{"compound": "NiVTa2", "space_group": "P4/mmm", "method": "hybrid DFT (HSE06)", "Debye temperature from elastic wave velocities [K]": 293.4}
{"compound": "ZnHfTi2", "space_group": "I4/mmm", "method": "DFT (PBEsol)", "Debye temperature from elastic wave velocities [K]": 320.9}
{"compound": "VZr2CN", "space_group": "C2", "method": "DFT (PBEsol)", "Debye temperature from elastic wave velocities [K]": 601.5}
{"compound": "CsHSe", "space_group": "Pm", "method": "r²SCAN+rVV10", "Debye temperature from elastic wave velocities [K]": 134.7}
{"compound": "Cu3TlO2", "space_group": "P-3m1", "method": "DFT (PBEsol)", "remark": "doubtful: it relaxed to a cell whose proportions differ from the given one's by over 8%", "Debye temperature from elastic wave velocities [K]": 138.1}
{"compound": "Y2ZnGe3", "space_group": "P-6m2", "method": "DFT (PBEsol)", "Debye temperature from elastic wave velocities [K]": 335.2}
{"compound": "Zn3Hg2MgS6", "space_group": "P3m1", "method": "DFT (PBEsol)", "Debye temperature from elastic wave velocities [K]": 249.0}
{"compound": "ordered Sc0.5In0.5N", "space_group": "I4_1/amd", "method": "DFT (PBEsol)", "Debye temperature from elastic wave velocities [K]": 604.9}
{"compound": "NbZnLaBaO6", "space_group": "P1", "method": "DFT (r2SCAN)", "Debye temperature from elastic wave velocities [K]": 423.5}
{"compound": "TaSr2RbO5", "space_group": "Immm", "method": "DFT (PBEsol)", "Debye temperature from elastic wave velocities [K]": 393.3}
{"compound": "Au2CdSiSe3Te", "space_group": "Cm", "method": "DFT (PBEsol)", "Debye temperature from elastic wave velocities [K]": 159.1}
{"compound": "ordered Mg0.25Cd0.75Se0.25Te0.75", "space_group": "Amm2", "method": "PET-OMat-S (machine-learned potential)", "Debye temperature from elastic wave velocities [K]": 164.4}
{"compound": "ordered In0.5Ga0.5BP2", "space_group": "Amm2", "method": "HISS", "Debye temperature from elastic wave velocities [K]": 573.8}
{"compound": "Al4GeSb2Te", "space_group": "I-42m", "method": "DFT (PBEsol)", "Debye temperature from elastic wave velocities [K]": 289.0}
{"compound": "HfCdCu2Se2Te2", "space_group": "Fmm2", "method": "DFT (PBEsol)", "Debye temperature from elastic wave velocities [K]": 125.5}
{"compound": "ordered Hg0.4Zn0.6S0.8Se0.2", "space_group": "R3m", "method": "DFT (PBEsol)", "Debye temperature from elastic wave velocities [K]": 235.0}
{"compound": "Pt5Ge", "space_group": "C2/m", "method": "DFT (PBEsol)", "Debye temperature from elastic wave velocities [K]": 210.5}
{"compound": "La2Rh", "space_group": "R-3m", "method": "hybrid DFT (HSE06)", "Debye temperature from elastic wave velocities [K]": 152.5}
{"compound": "SrLiAs", "space_group": "P63/mmc", "method": "optB88-vdW", "Debye temperature from elastic wave velocities [K]": 340.4}
{"compound": "Sc2SbTe", "space_group": "P4/mmm", "method": "hybrid DFT (HSE06)", "Debye temperature from elastic wave velocities [K]": 312.0}
{"compound": "AlW3Ta4", "space_group": "Pmmm", "method": "DFT (PBEsol)", "Debye temperature from elastic wave velocities [K]": 280.8}
{"compound": "NbTi2Ge6", "space_group": "C222", "method": "DFT (PBEsol)", "Debye temperature from elastic wave velocities [K]": 504.1}
{"compound": "ordered Sr0.5Ca0.5La2InN", "space_group": "I4/mmm", "method": "PET-MAD-S 1.6 (machine-learned potential)", "Debye temperature from elastic wave velocities [K]": 291.3}
{"compound": "NiRhSc2", "space_group": "P4/mmm", "method": "DFT (PBEsol)", "Debye temperature from elastic wave velocities [K]": 372.4}
{"compound": "InGa2Al2N5", "space_group": "Imm2", "method": "PET-OMAD-S (machine-learned potential)", "Debye temperature from elastic wave velocities [K]": 599.8}
{"compound": "Pb5S4Se", "space_group": "C2/m", "method": "DFT (PBEsol)", "Debye temperature from elastic wave velocities [K]": 225.6}
{"compound": "AlGa2NP2", "space_group": "Imm2", "method": "PET-OMAD-S+D3(BJ) (machine-learned potential)", "Debye temperature from elastic wave velocities [K]": 488.4}
{"compound": "AlCoSi", "space_group": "F-43m", "method": "DFT (PBEsol)", "Debye temperature from elastic wave velocities [K]": 499.2}
{"compound": "ordered In0.2Ga0.8As", "space_group": "I-4", "method": "DFT (PBEsol)", "Debye temperature from elastic wave velocities [K]": 309.6}
{"compound": "ordered InP0.4As0.6", "space_group": "C2", "method": "SevenNet-0 (machine-learned potential)", "Debye temperature from elastic wave velocities [K]": 217.7}
{"compound": "CaZnGa4O8", "space_group": "F-43m", "method": "GFN1-xTB (tight binding)", "Debye temperature from elastic wave velocities [K]": 375.5}
{"compound": "Sn2TlMn3Ti6", "space_group": "Cmmm", "method": "DFT (PBEsol)", "Debye temperature from elastic wave velocities [K]": 306.1}